Within ωB97X-D3(BJ), the gas-phase protolysis Rh(C2H4)2Cp + PH3 → Rh(C2H4)2(PH2) + CpH is found to have a Rh-C distance (reacting bond in the first reactant) of 2.20 Å, a Rh-C Mayer bond order (reacting bond in the first reactant) of 1.83, a Hirshfeld charge on the Rh in the first reactant of 0.37 e, a H-P distance (reacting bond in the second reactant) of 1.42 Å and a H-P Mayer bond order (reacting bond in the second reactant) of 0.98.